compound & space group & case & method & mean distance from C to its 3 nearest neighbours [Å] \\
\hline
BCRu & Pmm2 & 1 + 1 superlattice & r2SCAN meta-GGA & 1.570 \\